Simulation summary

compound; symmetry; case; method; result; measured
tetragonal IrPt3; P4/mmm, no. 123; -; PBEsol; volume 14.8 Å³/atom; -
monoclinic OsAlO4; P2_1/c, no. 14; -; CHGNet 0.3.0 (machine-learned potential); bulk modulus 180 GPa; -
tetragonal B3N2P; I-4m2, no. 119; -0.75% biaxial strain parallel to (110); r2SCAN; "energy relative to the unstrained cell 1.959 meV/atom; mean in-plane stress, positive in tension -5.097 GPa"; -
monoclinic iodine(I) fluoride; P2_1/c, no. 14; -; rVV10; "density 4.822 g/cm³; mean distance to the nearest neighbour 2.196 Å; lattice constant a 9.244 Å; lattice constant b 4.654 Å; lattice constant c 10.44 Å; β of the conventional cell 116.5 °"; -
rhombohedral Ti3VC3N; R3m, no. 160; -; r2SCAN; volume 9.6 Å³/atom; -
SrBeSbH; P3m1; -; PBEsol; lowest optical phonon at the zone centre (negative if imaginary) 126.0 cm⁻¹; -
orthorhombic tungstia; Pbcm, no. 57; under uniaxial strain of +1.5% in the [100] direction, other dimensions fixed; HISS+SOC; calculated band gap 3.24 eV; unstrained WO3 (phase not stated): band gap = 2.7 eV (indirect, approximate)
hexagonal Ti2Ge; P-62m, no. 189; -; PBEsol; energy of formation -0.69 eV/atom; -